First-principles data

With r2SCAN+rVV10, we obtain for Zr2SbSe6 (space group C2/m) a ratio of absorption cross-section to particle volume for a small sphere suspended in water at wavelengths of 400 to 700 nm of 11 μm²/μm³ and a ratio of absorption cross-section to particle volume for a small sphere suspended in water at wavelengths of 700 to 1350 nm of 4.0 μm²/μm³.